Simulation summary

Within PBE, TaPtAl2 in I4/mmm (remark: doubtful: it includes the strain energy of another functional's geometry) is found to have a formation energy of -0.29 eV per atom.

VZr4Ti3Si8 in No. 6 was studied in LDA (remark: doubtful: it includes the strain energy of another functional's geometry), where its formation energy equals -0.83 eV per atom.